triclinic WTlOBr₄ (#2) by rVV10 => mean density of states in a window of roughly ±0.4 eV centred on EF 0.591 states/eV per atom
tetragonal MgTiAu₄ (#123) by DFT (PBEsol) => K0 143 GPa
hexagonal Rh₂Al₅ (#194), rhodium-site tungsten (12-fold site), substitution level 1/8 by DFT (PBEsol) => energy of substitution 3.1 eV
tetragonal Sc₅CSe₄ (#87), neutral scandium interstitial, 30 atoms per supercell by DFT (r2SCAN) => largest host-atom relaxation distance 1.052 Å